DFT results

1. elementary step HCOOH* → HCOO* + H* on F-covered Ir(111) with 11.6 preadsorbed F atoms per nm², simulation cell of 1.03 nm² in the surface plane: harmonic transition-state theory on rev-vdW-DF2 (remark: this method missed its lab check on clean surfaces' barriers; the barrier may be too high, as the path starts above the reactants' lowest state; any barrier to entering the layer is left out) log10 of the reaction probability per collision from the gas (300 °C, if the layer doesn't block it) 0.0
2. reaction Rh(EtCp)(cod)* → Rh(cyclo[C(CHCH3)CHCHCHCH])(cod)* + H* on Rh(111) precovered with 1.3 (EtCp) per nm², 1.57 nm² cell, cod: 1,5-cyclooctadiene: harmonic transition-state theory on RPBE//rev-vdW-DF2 (remark: any barrier to entering the layer is left out; may be too fast, as any rise to the separated fragments isn't counted) log10 of the reaction probability per collision from the gas (300 °C, if the layer doesn't block it) -19.2
3. the reaction Al(CH3)I2* → Al(CH3)I* + I* on Mo(110): harmonic transition-state theory on rev-vdW-DF2 (remark: this method missed its lab check on barriers; the path may not begin at the reactant's pose) log10 of the reaction probability per collision from the gas (300 °C) 0.0
4. the reaction RuO2* → RuO* + O* on Ru(0001) precovered with 3.9 CO per nm², 1.02 nm² cell: harmonic transition-state theory on optB88-vdW//rev-vdW-DF2 (remark: the same calculation in rev-vdW-DF2 missed its lab check on clean surfaces' barriers; any barrier to entering the layer is left out) log10 of the reaction probability per collision from the gas (300 °C, if the layer doesn't block it) 0.0
5. decomposition Si3H8* → SiH3SiHSiH3* + H* over Si-terminated IrSi(011), indexed with b < a < c: harmonic transition-state theory on rev-vdW-DF2 (remark: this method missed its lab check on barriers; it probably has a faster way to split; no saddle was found on the path) log10 of the reaction probability per collision from the gas (300 °C) 0.0
6. reaction Si3H8* → SiH3SiH2* + SiH3* on Si-terminated tetragonal MoSi2(112) precovered with 12.1 O per nm², simulation cell of 1.24 nm² in the surface plane: harmonic transition-state theory on r2SCAN+rVV10//rev-vdW-DF2 (remark: the same calculation in rev-vdW-DF2 missed its lab check on clean surfaces' barriers; the layer has a lower arrangement that the search missed; the surface itself rearranges; may include a further rebuilding of the surface; a lower path, on which other bonds change too, may exist; only an estimate, as no saddle converged) log10 of the reaction probability per collision from the gas (300 °C, if the layer doesn't block it) -10.6
7. loss of one H atom from adsorbed AlH2I to the Al/Ir-terminated IrAl(110) surface, leaving AlHI* and H*: harmonic transition-state theory on optB88-vdW//rev-vdW-DF2 (remark: the same calculation in rev-vdW-DF2 missed its lab check on barriers) log10 of the reaction probability per collision from the gas (300 °C) 0.0
8. reaction Cu(hfac)2* → Cu(hfac)* + hfac* on Al-terminated θ-CuAl2(001) precovered with 3.8 CH3 per nm², 1.83 nm² cell, hfac: hexafluoroacetylacetonate: harmonic transition-state theory on optB88-vdW//rev-vdW-DF2 (remark: the same calculation in rev-vdW-DF2 missed its lab check on clean surfaces' barriers; the saddle has no imaginary mode on a rigid slab; the surface itself rearranges; the search may have missed a lower arrangement of the layer; may be too fast, as any rise to the separated fragments isn't counted) log10 of the reaction probability per collision from the gas (300 °C, if the layer doesn't block it) 0.0
9. reaction Co(acac)3* → Co(CH3C(O)CHC(CH2)O)(acac)2* + H* on Al/Co-terminated CoAl(110), acac: acetylacetonate: harmonic transition-state theory on RPBE//rev-vdW-DF2 log10 of the reaction probability per collision from the gas (300 °C) -24.1